First-principles data

SevenNet-0 (machine-learned potential) predicts that Cu2TiSeTe2 in Cmc21 has a K_0 of 48 GPa.

DFT (PBEsol) predicts that Co2B in I4/mcm (-1.2% biaxial strain in the (001) plane) has a strain energy E_s of 3.625 meV atom⁻¹ and a mean in-plane normal stress in the tension-positive convention of -6.130 GPa.

WC gives MnCr2Co5 in Cmmm (remark: doubtful: it includes the strain energy of another functional's geometry) a ΔE_f of 0.00 eV per atom.

DFT (PBEsol) predicts that FeSbO4 in I41md (+1.2% biaxial strain in the (001) plane) has a strain energy E_s of 2.769 meV atom⁻¹ and a mean in-plane normal stress in the tension-positive convention of 3.296 GPa.